Calculated properties

According to rev-vdW-DF2, ZrF2* + H* → ZrF* + HF* on Al-terminated D0₂₃-ZrAl3(110) (remark: the saddle is only one stage's, and another may be higher; DFT didn't follow the whole path) has a length of the breaking Zr-F bond in the transition state of 2.24 angstrom, a transition-state F–H distance for the bond being formed of 1.14 angstrom, a magnitude of the imaginary frequency at the transition state in the rigid-slab approximation of 812 cm⁻¹, a net QTAIM charge on the adsorbate in the transition state of 0.34 e and a ZPVE correction to the forward barrier height of -0.06 eV.